Simulation summary

Within r²SCAN, Zr6Al7 in R-3m is found to have a L* of 80, a CIELAB a* (+ red, − green) of 0.00, a b* (CIELAB color) of 5 and a C* value in CIELAB color space of 5.
tetragonal NiTbSb2 in P4/nmm was studied in r²SCAN, where its L* equals 72, its CIELAB a* (+ red, − green) equals 5, its b* (CIELAB color) equals -9 and its C* value in CIELAB color space equals 10.
tetragonal U4BaO10 in I4/mmm was studied in r²SCAN+U, where its L* equals 47, its CIELAB a* (+ red, − green) equals 0.00, its b* (CIELAB color) equals -5 and its C* value in CIELAB color space equals 5.
triclinic Ga4In3Zn2 in P-1 was studied in r²SCAN, where its L* equals 92, its CIELAB a* (+ red, − green) equals -1, its b* (CIELAB color) equals -2 and its C* value in CIELAB color space equals 2.
Within r²SCAN, tetragonal Pt2NiCr in I4/mmm is found to have a L* of 81, a CIELAB a* (+ red, − green) of 3, a b* (CIELAB color) of 0.00 and a C* value in CIELAB color space of 3.
Ca2YScTe4 in P2/m was studied in r²SCAN+rVV10, where its L* equals 45, its CIELAB a* (+ red, − green) equals -1, its b* (CIELAB color) equals -15 and its C* value in CIELAB color space equals 16.
tetragonal BiPd6Mg in P4/mmm was studied in r²SCAN, where its L* equals 83, its CIELAB a* (+ red, − green) equals 1, its b* (CIELAB color) equals 1 and its C* value in CIELAB color space equals 1.
SrPd4P2 in P42/mnm was studied in r²SCAN, where its L* equals 76, its CIELAB a* (+ red, − green) equals 1, its b* (CIELAB color) equals 4 and its C* value in CIELAB color space equals 4.